{"formula": "HfZrO4", "sg": "Pc", "case": "N on O's site next to W on Hf's site, polar orthorhombic phase, Hf and Zr in alternate (001) planes, charge 0, at a 3-fold site of O, C1 symmetry", "xc": "PBEsol at r²SCAN's lattice", "bond length N-W (at the defect) [Å]": 1.790}